Computed values

1. bare TiN(100), reaction Mo(NtBu)2(NMe2)2 → Mo(NtBu)2(NMe2)* + NMe2* (Mo(NtBu)2(NMe2)2 = bis(tert-butylimido)bis(dimethylamido)molybdenum) at a full inhibitor layer of 3-hexyne (bound by hexyne → C6H9* + ½ H2; 2.8 per nm²), less one molecule per cell,, 1.78 nm² cell, gas at 10 Pa: transition-state theory on optB88-vdW//r2SCAN+rVV10 (remark: not checked against measurements; a product has no bond to the surface, and might desorb; from a constrained structure, not a true saddle; with estimated vibrations) log10 of the reverse rate constant in s⁻¹ (250 °C) 4.2
2. bare W(110), reaction Hf(NMe2)4 → C8H23HfN4* + H* (by C-H scission; Hf(NMe2)4 = tetrakis(dimethylamido)hafnium) at a full inhibitor layer of butanoic acid (bound by nPrCOOH → C4H7O* + O* + ½ H2; 4.0 per nm²), 1.48 nm² cell, gas at 10 Pa: transition-state theory on optB88-vdW//r2SCAN+rVV10 (remark: not checked against measurements; a product has no bond to the surface, and might desorb; an unconfirmed saddle; with estimated vibrations) log10 of the reverse rate constant in s⁻¹ (250 °C) 10.9
3. amorphous Si3N4 surface with 4.3 NH2 nm⁻² and 4.3 NH nm⁻², reaction B2H6 → B2H6* (in which its B-H bond parts), 1.16 nm² cell, gas at 10 Pa: transition-state theory on HSE06-D3(BJ)//r2SCAN+rVV10 (remark: r2SCAN+rVV10 missed its lab check on sticking probabilities; its edge-sharing tetrahedra may be unusually reactive; one patch of a glass that a learned potential made; other bonds change too; the slab has a lower form) log10 of the reverse rate constant in s⁻¹ (250 °C) 6.5
4. amorphous HfO2 with 6.7 OH per nm², reaction OH* + Hhfac → hfac* + H2O (Hhfac = hexafluoroacetylacetone (enol)), 1.19 nm² cell, gas at 10 Pa: transition-state theory on rev-vdW-DF2//r2SCAN+rVV10 (remark: this method missed its lab check on sticking probabilities; one patch of a glass that a learned potential made; other bonds change too; with estimated vibrations) log10 of the reverse rate constant in s⁻¹ (250 °C) 6.3